[HSE06 on r2SCAN geometries] amorphous In-Ga-Zn oxide (In:Ga:Zn = 3:1:2), O atom (of those within 4 Å) whose 1s level changes most at an O vacancy holding two H (charge 0) (remark: such values missed their lab check; a learned potential made the glass; some sites include a lasting rearrangement of the glass): average magnitude of C_Q = e²qQ/h for ¹⁷O across 5 sites = 3.81 MHz, smallest absolute ¹⁷O NQCC (C_Q) of 5 oxygen sites = 1.69 MHz, ¹⁷O C_Q magnitude (max of 5 sites) = 6.22 MHz, 1σ variation over 5 sites in the unsigned ¹⁷O NMR quadrupolar coupling C_Q = 1.99 MHz
[HSE06 on r2SCAN geometries] melt-quenched amorphous InGaZnO4 (quench rate 270 K/ps), O atom (of those within 4 Å) whose 1s level changes most at an O vacancy (charge +2) (remark: such values missed their lab check; a learned potential made the glass; some sites aren't minima in HSE06; some sites include a lasting rearrangement of the glass): mean absolute ¹⁷O NQCC (C_Q) for the 6 sites with a first coordination shell of 1 In and 2 Ga = 5.80 MHz, size of the quadrupole coupling C_Q of ¹⁷O (mean over the 5 sites where it's bonded to 1 In, 1 Ga and 2 Zn) = 3.17 MHz
[HSE06 on r2SCAN geometries] amorphous 2:1:2 indium-gallium-zinc oxide, O atom (of those within 4 Å) whose 1s level changes most at an O vacancy (charge 0) (remark: such values missed their lab check; a learned potential made the glass; some sites may ionize in a larger cell): average magnitude of C_Q = e²qQ/h for ¹⁷O across 16 sites = 3.54 MHz, smallest absolute ¹⁷O NQCC (C_Q) of 16 oxygen sites = 0.68 MHz, ¹⁷O C_Q magnitude (max of 16 sites) = 5.45 MHz, 1σ variation over 16 sites in the unsigned ¹⁷O NMR quadrupolar coupling C_Q = 1.39 MHz, mean absolute ¹⁷O NQCC (C_Q) for the 4 sites with a first coordination shell of 2 Ga and 1 Zn = 4.56 MHz, mean absolute ¹⁷O NQCC (C_Q) for the 4 sites with a first coordination shell of 2 In and 2 Zn = 3.06 MHz
[DFT (r2SCAN)] amorphous ternary oxide containing indium and gallium in a mole ratio of 2 to 1, O atom (of those within 4 Å) whose 1s level changes most at an O vacancy holding one H (charge +1) (remark: such values missed their lab check; a learned potential made the glass; some sites include a lasting rearrangement of the glass): average magnitude of C_Q = e²qQ/h for ¹⁷O across 5 sites = 4.00 MHz, smallest absolute ¹⁷O NQCC (C_Q) of 5 oxygen sites = 2.74 MHz, ¹⁷O C_Q magnitude (max of 5 sites) = 5.15 MHz, 1σ variation over 5 sites in the unsigned ¹⁷O NMR quadrupolar coupling C_Q = 1.12 MHz
[HSE06 on r2SCAN geometries] amorphous 1:3:2 indium-gallium-zinc oxide, O atom (of those within 4 Å) whose 1s level changes most at an O vacancy holding one H (charge +1) (remark: such values missed their lab check; a learned potential made the glass): average magnitude of C_Q = e²qQ/h for ¹⁷O across 17 sites = 4.17 MHz, smallest absolute ¹⁷O NQCC (C_Q) of 17 oxygen sites = 1.38 MHz, ¹⁷O C_Q magnitude (max of 17 sites) = 6.61 MHz, 1σ variation over 17 sites in the unsigned ¹⁷O NMR quadrupolar coupling C_Q = 1.55 MHz, mean absolute ¹⁷O NQCC (C_Q) for the 5 sites with a first coordination shell of 2 Ga and 1 Zn = 5.11 MHz, size of the quadrupole coupling C_Q of ¹⁷O (mean over the 3 sites where it's bonded to 3 Ga) = 5.18 MHz
[LAK on r2SCAN geometries] amorphous ternary oxide containing gallium and zinc in a mole ratio of 5 to 1, O atom (of those within 4 Å) whose 1s level changes most at an O vacancy (charge 0) (remark: such values missed their lab check; a learned potential made the glass): average magnitude of C_Q = e²qQ/h for ¹⁷O across 7 sites = 4.34 MHz, smallest absolute ¹⁷O NQCC (C_Q) of 7 oxygen sites = 2.14 MHz, ¹⁷O C_Q magnitude (max of 7 sites) = 5.28 MHz, 1σ variation over 7 sites in the unsigned ¹⁷O NMR quadrupolar coupling C_Q = 1.13 MHz
[LAK on r2SCAN geometries] amorphous ternary oxide containing indium and zinc in a mole ratio of 1 to 3, O atom (of those within 4 Å) whose 1s level changes most at interstitial H (charge -1) (remark: such values missed their lab check; a learned potential made the glass; some sites include a lasting rearrangement of the glass; most sites probably have a lower form): average magnitude of C_Q = e²qQ/h for ¹⁷O across 16 sites = 2.41 MHz, smallest absolute ¹⁷O NQCC (C_Q) of 16 oxygen sites = 0.50 MHz, ¹⁷O C_Q magnitude (max of 16 sites) = 4.56 MHz, 1σ variation over 16 sites in the unsigned ¹⁷O NMR quadrupolar coupling C_Q = 1.15 MHz, mean absolute ¹⁷O NQCC (C_Q) for the 5 sites with a first coordination shell of 2 In and 2 Zn = 1.87 MHz, mean absolute ¹⁷O NQCC (C_Q) for the 8 sites with a first coordination shell of 1 In and 3 Zn = 2.33 MHz
[HSE06 on r2SCAN geometries] amorphous 3:2:1 indium-gallium-zinc oxide, hydroxyl's O at interstitial H (charge -1; with two electrons trapped on metals) (remark: such values missed their lab check; a learned potential made the glass; some sites may ionize in a larger cell; some sites include a lasting rearrangement of the glass; most sites are probably less stable than at charge +1): average magnitude of C_Q = e²qQ/h for ¹⁷O across 8 sites = 5.61 MHz, smallest absolute ¹⁷O NQCC (C_Q) of 8 oxygen sites = 4.36 MHz, ¹⁷O C_Q magnitude (max of 8 sites) = 6.44 MHz, 1σ variation over 8 sites in the unsigned ¹⁷O NMR quadrupolar coupling C_Q = 0.86 MHz
[HSE06 on r2SCAN geometries] amorphous In-Ga oxide (In:Ga = 1:1), hydroxyl's O at interstitial H (charge +1) (remark: such values missed their lab check; a learned potential made the glass; some sites include a lasting rearrangement of the glass): size of the quadrupole coupling C_Q of ¹⁷O (mean over the 3 sites where it's bonded to 3 In) = 5.29 MHz, mean absolute ¹⁷O NQCC (C_Q) for the 4 sites with a first coordination shell of 1 In and 1 Ga = 5.71 MHz
[LAK on r2SCAN geometries] amorphous 4:1:1 indium-gallium-zinc oxide, O atom (of those within 4 Å) whose 1s level changes most at an O vacancy (charge +2) (remark: such values missed their lab check; a learned potential made the glass; some sites include a lasting rearrangement of the glass): size of the quadrupole coupling C_Q of ¹⁷O (mean over the 3 sites where it's bonded to 3 In) = 5.38 MHz
[DFT (r2SCAN)] amorphous 2:1:3 indium-gallium-zinc oxide, O atom (of those within 4 Å) whose 1s level changes most at interstitial H (charge -1) (remark: such values missed their lab check; a learned potential made the glass; some sites aren't minima in HSE06; some sites include a lasting rearrangement of the glass; most sites probably have a lower form): average magnitude of C_Q = e²qQ/h for ¹⁷O across 8 sites = 3.58 MHz, smallest absolute ¹⁷O NQCC (C_Q) of 8 oxygen sites = 1.83 MHz, ¹⁷O C_Q magnitude (max of 8 sites) = 5.33 MHz, 1σ variation over 8 sites in the unsigned ¹⁷O NMR quadrupolar coupling C_Q = 1.23 MHz
[HSE06 on r2SCAN geometries] amorphous ternary oxide containing indium and zinc in a mole ratio of 1 to 1, O atom (of those within 4 Å) whose 1s level changes most at interstitial H (charge -1) (remark: such values missed their lab check; a learned potential made the glass; some sites may ionize in a larger cell; some sites include a lasting rearrangement of the glass; most sites probably have a lower form): mean absolute ¹⁷O NQCC (C_Q) for the 3 sites with a first coordination shell of 3 In and 1 Zn = 3.00 MHz
[DFT (r2SCAN)] amorphous ternary oxide containing indium and zinc in a mole ratio of 1 to 2, O atom (of those within 4 Å) whose 1s level changes most at an O vacancy holding one H (charge -1; with two electrons trapped on metals) (remark: such values missed their lab check; a learned potential made the glass; most sites may ionize in a larger cell; most sites are probably less stable than at charge +1): average magnitude of C_Q = e²qQ/h for ¹⁷O across 4 sites = 2.99 MHz, smallest absolute ¹⁷O NQCC (C_Q) of 4 oxygen sites = 1.48 MHz, ¹⁷O C_Q magnitude (max of 4 sites) = 4.93 MHz, 1σ variation over 4 sites in the unsigned ¹⁷O NMR quadrupolar coupling C_Q = 1.45 MHz
[LAK on r2SCAN geometries] amorphous 2:1:1 indium-gallium-zinc oxide, hydroxyl's O at interstitial H (charge +1) (remark: such values missed their lab check; a learned potential made the glass; some sites aren't minima in HSE06; some sites include a lasting rearrangement of the glass): average magnitude of C_Q = e²qQ/h for ¹⁷O across 27 sites = 5.35 MHz, smallest absolute ¹⁷O NQCC (C_Q) of 27 oxygen sites = 3.23 MHz, ¹⁷O C_Q magnitude (max of 27 sites) = 7.32 MHz, 1σ variation over 27 sites in the unsigned ¹⁷O NMR quadrupolar coupling C_Q = 1.03 MHz, mean absolute ¹⁷O NQCC (C_Q) for the 6 sites with a first coordination shell of 2 In and 1 Zn = 5.32 MHz, size of the quadrupole coupling C_Q of ¹⁷O (mean over the 7 sites where it's bonded to 3 In) = 6.06 MHz
[DFT (r2SCAN)] amorphous 1:1:2 indium-gallium-zinc oxide, hydroxyl's O at an O vacancy holding two H (charge +2) (remark: such values missed their lab check; a learned potential made the glass; some sites include a lasting rearrangement of the glass): average magnitude of C_Q = e²qQ/h for ¹⁷O across 5 sites = 5.21 MHz, smallest absolute ¹⁷O NQCC (C_Q) of 5 oxygen sites = 3.98 MHz, ¹⁷O C_Q magnitude (max of 5 sites) = 6.31 MHz, 1σ variation over 5 sites in the unsigned ¹⁷O NMR quadrupolar coupling C_Q = 0.87 MHz
[HSE06 on r2SCAN geometries] amorphous 5:1:3 indium-gallium-zinc oxide, hydroxyl's O at interstitial H (charge +1) (remark: such values missed their lab check; a learned potential made the glass; some sites aren't minima in HSE06; some sites include a lasting rearrangement of the glass): average magnitude of C_Q = e²qQ/h for ¹⁷O across 16 sites = 5.12 MHz, smallest absolute ¹⁷O NQCC (C_Q) of 16 oxygen sites = 3.71 MHz, ¹⁷O C_Q magnitude (max of 16 sites) = 7.22 MHz, 1σ variation over 16 sites in the unsigned ¹⁷O NMR quadrupolar coupling C_Q = 1.12 MHz, mean absolute ¹⁷O NQCC (C_Q) for the 6 sites with a first coordination shell of 2 In and 1 Zn = 5.30 MHz, size of the quadrupole coupling C_Q of ¹⁷O (mean over the 5 sites where it's bonded to 3 In) = 4.82 MHz